Calculated properties

Compound, Space group, System, Method, Remark, Formation energy [eV]
CaZn2P2, P-1, "neutral P vacancy, under +1.5% of biaxial strain in the (10-10) plane, 30-atom cell, from the pure elements", DFT-PBEsol, -, 2.96
La3AgSiS7, P63, "neutral Ar interstitial, 24-atom cell, from the pure elements", PET-OMat-S (machine-learned potential), -, 3.00
NbWTe4, "P-6m2, hexagonal", "neutral W-on-Te antisite (next to 3 Nb), 24-site supercell, all Δμ = 0 relative to the elemental phases", rev-vdW-DF2, -, 3.59
W2MoC3, "P-6m2, hexagonal", "neutral Mo-on-W antisite, 24-site supercell, all Δμ = 0 relative to the elemental phases", PET-OMAD-S (machine-learned potential), -, 0.00
α-Ga4GeO8, -, "neutral O-site vacancy (next to 1 Ga and 2 Ge), 26-site supercell, all Δμ = 0 relative to the elemental phases", DFT-PBEsol, -, 4.34
ordered In0.5GaAl0.5O3, "Cm, monoclinic", "neutral Ga-site vacancy (site 1 of 2), 30-site supercell, all Δμ = 0 relative to the elemental phases", MACE-MPA-0 (machine-learned potential), -, 9.32
Au2SnS3, "Cc, monoclinic", "neutral S-on-Au antisite (site 1 of 2), 36-site supercell, all Δμ = 0 relative to the elemental phases", DFT-PBE, -, 1.37
ordered Sn0.1Ge0.7Si0.2, "Cm, monoclinic", "neutral Ge-on-Sn antisite, 40-site supercell, all Δμ = 0 relative to the elemental phases", DFT (r2SCAN), -, -0.38
ordered CdS0.25Se0.25Te0.5, "Pm, monoclinic", "neutral Te-site vacancy (site 1 of 2), 32-site supercell, all Δμ = 0 relative to the elemental phases", DFT-PBEsol, -, 1.72
ordered Sn0.5Si0.5SSe, "C2, monoclinic", "neutral S-site vacancy, +3% equibiaxial strain parallel to (001) ({110} of the underlying tetragonal lattice), 30-atom simulation cell, pure elements as reservoirs", DFT-PBEsol, -, 1.63
ordered CoGe0.25Si0.75, "R3, rhombohedral", "neutral Si-on-Co antisite (next to 6 Co, 1 Ge and 6 Si), 32-site supercell, all Δμ = 0 relative to the elemental phases", DFT-PBE, doubtful: it includes the strain energy of another functional's geometry, 3.62
ordered Hf0.125Ti0.875Si, "Pm, monoclinic", "neutral H interstitial, 32-site supercell, all Δμ = 0 relative to the elemental phases", PW91, doubtful: it includes the strain energy of another functional's geometry, 0.09